DFT results

Q: What does r2SCAN give for ZrVP [Pnma, no. 62] (-1.5% biaxial strain in the (100) plane, other dimensions held)?
A: The N(E) within ~0.4 eV of E<sub>F</sub> is 0.444 states/eV per atom, the strain energy E<sub>s</sub> is 9.733 meV per atom and the half-trace of the in-plane stress tensor (compression negative) is -6.870 GPa.

Q: What does RPBE give for Mn2Fe2PtNi5 [P4mm] (+1% uniaxial strain along [001])?
A: The N(E) within ~0.2 eV of E<sub>F</sub> is 0.973 states/eV per atom, the spin polarization near the Fermi level is -46.51 % and the maximum site-projected spin moment is 3.467 Bohr magnetons.